Simulation summary

| Compound | Symmetry | System | Theory | Remark | Result |
|---|---|---|---|---|---|
| GdMn8Fe4 | I4/mmm, #139 | - | PBE+U | - | lattice constant a 8.380 Å; lattice parameter c 4.692 Å |
| GaBP2 | P-3m1 | - | r2SCAN | doubtful: it includes the strain energy of another functional's geometry | ΔHf 0.27 eV atom⁻¹ |
| Li3Ga | Fm-3m, #225 | - | PBE | - | lattice constant a 6.381 Å; density ρ 2.315 g cm⁻³; mean distance to the closest neighbouring atom 2.763 Å; shortest Ga–neighbor distance in the first coordination shell 2.763 Å; longest Ga–neighbour distance in the first coordination sphere 2.763 Å |
| BiRuAl2S6 | R3 | at 5 GPa | PBEsol | - | mean atomic volume 17.8 Å^3/atom |